DFT results

When interstitial H in amorphous InGaZnO4 (cooled at 270 K/ps) (168-atom sample no. 4, Fermi level at the conduction band minimum, against ½H2) is calculated with DD-PBE0 (remark: a learned potential made the glass; the activation energy is too high, to judge by measurements; the highest saddle's energy is only estimated), the formation energy of the most stable site plus percolation barrier for migration, charge +1 is 0.62 eV.